With LDA, we obtain for CV2 in #164 (remark: without LO-TO splitting) a maximum zone-center phonon frequency (no LO-TO splitting) of 716 cm⁻¹.
With HSE06, we obtain for Pd2InF8 in C2/m (remark: without LO-TO splitting) a maximum zone-center phonon frequency (no LO-TO splitting) of 609 cm⁻¹.
With r²SCAN, we obtain for In4AlP4Sb in #44 (+1.5% uniaxial strain along [010], other dimensions held) (remark: without LO-TO splitting) a maximum zone-center phonon frequency (no LO-TO splitting) of 387 cm⁻¹.
Calculations on AuAg4In in #156 with PET-OMAD-S (machine-learned potential) (remark: without LO-TO splitting) yield a maximum zone-center phonon frequency (no LO-TO splitting) of 168 cm⁻¹.
Calculations on CdAl4As4Se in #160 with r²SCAN (remark: without LO-TO splitting) yield a maximum zone-center phonon frequency (no LO-TO splitting) of 392 cm⁻¹.
Calculations on SrPdO3 in #12 (on the lattice of BaPdO3) with r²SCAN (remark: without LO-TO splitting) yield a maximum zone-center phonon frequency (no LO-TO splitting) of 587 cm⁻¹.
Calculations on Mg2Cd3ZnTe6 in #115 with PET-MAD-S 1.6 (machine-learned potential) (remark: without LO-TO splitting) yield a maximum zone-center phonon frequency (no LO-TO splitting) of 291 cm⁻¹.
Calculations on CaMn2P2 in #164 (-1.5% uniaxial strain along [0001]) with PBEsol (remark: without LO-TO splitting) yield a maximum zone-center phonon frequency (no LO-TO splitting) of 407 cm⁻¹.